Computed values

Rb₂CuSbCl₆ (space group Fm3̄m) by r2SCAN+rVV10 → volume 26.6 Å³ per atom
SrGeTeO₆ (space group P312) by DFT (r2SCAN) → formation energy -1.97 eV per atom
Ag3Ni2F7 (space group C2/m) by r2SCAN+U → density 5.67 g/cm³, energy above competing phases 65 meV/atom
KCuZrS3 (space group Cmcm) by DFT (r2SCAN) → shear modulus 28 GPa, Young's modulus 69 GPa
Mg₂H₃(BH₄) (space group C2) by hybrid DFT (HSE06) → theoretical least direct gap 5.19 eV
CsAlI4 (space group I41/amd) by r2SCAN+rVV10 → formation energy -1.11 eV per atom
KLaO₂ (potassium lanthanum oxide) (space group P6₃/mmc) by hybrid DFT (HSE06) → theoretical band gap 4.69 eV
SrPbFe₂O₅ (strontium lead iron oxide) (space group P4/mmm) by DFT (r2SCAN) → density 6.82 g/cm³, energy above competing phases 73 meV/atom, cohesive energy 4.99 eV/atom
LuScF₆ (lutetium scandium fluoride) (space group I4̄m2) by hybrid DFT (HSE06) → volume 17.1 Å³ per atom
BaCoSe2 (space group C2/c) by r2SCAN+rVV10 → theoretical band gap 0.76 eV
CaGaO₂Cl (space group C2/m) by DFT (r2SCAN) → net magnetic moment 0.00 μB per atom
α-BaAlF₅ by DFT (r2SCAN) → formation energy -4.07 eV per atom
NaRuB2O6 (space group P21) by DFT (r2SCAN) → formation energy -1.97 eV per atom
AgBiNi₂O₅ (silver bismuth nickel oxide) (space group Pmc2₁) by DFT (r2SCAN) → largest atomic moment 1.08 μB, magnetisation 0.28 T, size of the spin polarisation at Fermi level 25 %, lead of parallel spins over the best other order 9.7 meV per magnetic atom
Sc₂Rh₅AlB₂ (scandium rhodium aluminum boride) (space group P4/mbm) by DFT (r2SCAN) → formation energy -1.01 eV per atom
Rb₂ZnOS (space group Cmc2₁) by DFT-PBE → density 3.45 g/cm³, energy above competing phases 58 meV/atom, cohesive energy 2.89 eV/atom